[DFT-r2SCAN] Cs3AuSn4 in Pmmn, #59: ΔHf = -0.43 eV/atom
[r²SCAN+rVV10] Cd2Pb2Sb3P in C2, #5: ΔHf = 0.06 eV/atom
[r²SCAN+rVV10] NaInO2 in R-3m, #166: ΔHf = -1.93 eV/atom
[DFT-r2SCAN] Fe3Ir2 in C2/m: ΔHf = -0.09 eV/atom
[DFT-r2SCAN] half-Heusler MgPtSb: ΔHf = -0.79 eV/atom
[DFT-r2SCAN] PbMnF6 in Fm-3m, #225: ΔHf = -2.65 eV/atom
[DFT-r2SCAN] Rb2Mg3H8 in R-3m, #166: ΔHf = -0.27 eV/atom
[r²SCAN+rVV10] CaNi2Al in Pmma, #51: ΔHf = -0.28 eV/atom
[DFT-r2SCAN] RbK2Cu3As2 in R-3m, #166: ΔHf = -0.40 eV/atom
[DFT-r2SCAN] Ag2NiO2 in C2/m, #12: ΔHf = -0.61 eV/atom
[r²SCANh] InAsTe3 in P21/m, #11: ΔHf = -0.20 eV/atom
[DFT-r2SCAN] CsCl-type FeBe, spin polarization neglected: ΔHf = 0.28 eV/atom